Computed values

- gaseous HfH(NMe2)2, name: bis(dimethylamido)hydridohafnium: ωB97M-V//ωB97X-D3(BJ) Hf 5d share of the extra electron's orbital in the relaxed anion 52 %, Hf 6s share of the extra electron's orbital in the relaxed anion 33 %, share of the extra electron's orbital in the relaxed anion that lies outside the free atoms' occupied shells 10 %, root-mean-square radius of the extra electron's orbital in the relaxed anion 2.4 Å